First-principles data

- free sheet of graphene, one impact of a neutral 25 eV F atom, incident along the normal, aimed at a point 0.1 Å from the highest C atom, on a line that passes 0.10 Å from C at the top and 1.36 Å from C at the top, slab at 0 K: r²SCAN molecular dynamics (remark: not checked against measurements; one trajectory, not a mean) energy along the normal that the reflected F lacks to escape 0.81 eV, lateral kinetic energy of the reflected F (as it comes clear) 0.07 eV